We ran PET-MAD-S 1.6 (machine-learned potential) on MgPdPt2N3F3 (No. 6) and found that its compression modulus is 90 GPa.
We ran DFT-HSE06 on scandium indium tantalum oxide (ScInTa2O8) (No. 3) and found that its theoretical band-gap energy is 5.27 eV.
We ran DFT (LDA) on ScAl2InO6 (R3) (remark: doubtful: it includes the strain energy of another functional's geometry) and found that its ΔEf is -3.07 eV atom⁻¹.
When the (100) surface of lithium manganese arsenide (LiMnAs) (No. 129) (3.8 Å thin film) is calculated with DFT-PBE (remark: not the ground state), the electronic DOS in a window of about ±0.2 eV centered on the Fermi energy is 0.723 states/eV per atom, the spin polarization near the Fermi level is -17.13 % and the maximum local spin moment is 2.976 Bohr magnetons.
When the Sb_Hg defect in ordered Hg0.25Zn0.75S (No. 115) (at a (001) biaxial strain of +1.2% (ordered structure's axes), site fraction 1/4) is calculated with DFT (LDA) (remark: doubtful: it includes the strain energy of another functional's geometry), the ΔE_sub is 2.17 eV.
When sodium barium bismuth phosphide (Na3Ba3BiP2) (No. 174) is calculated with DFT (LDA), the effective mass of electrons is 0.22 m_0.
When the N_i (q = 0) defect in face-centered cubic Mg (27-atom host supercell, chemical potentials taken from the elemental phases) is calculated with DFT-PBE (remark: doubtful: it includes the strain energy of another functional's geometry), the defect formation enthalpy ΔHf is -1.49 eV.
We ran WC on the (100) surface of PbSbS2Br (No. 12) (20.5 Å thin film) and found that its E_vac − E_VBM is 4.75 eV.